Computed values

Compound, Case, Method, Remark, Ground-state QTAIM charge of Ru [e], "Final-state Bader charge of Ru, including the core-hole charge [e]"
pristine Ru(0001), "surface Ru atom (bonded to H and 9 Ru; level with the adsorbate-free surface's top heavy atom) beside intact adsorbed SiH3(NiPr2), adsorbed at a surface density of 0.99 × 10¹⁴ per cm²", r2SCAN on r2SCAN+rVV10 geometries, "at best metastable, as a reacted form is lower", -0.03, -0.30
clean RuAl(110) surface, "surface Ru atom (bonded to H, 6 Al and 4 Ru, and to S of the adsorbate; 0.2 Å above the adsorbate-free surface's top heavy atom) beside reacted EtSH (split into C2H5S (on Ru) and H (on Ru)), adsorbed at a surface density of 1.00 × 10¹⁴ per cm²", r2SCAN on r2SCAN+rVV10 geometries, other products may be lower, -1.27, -1.21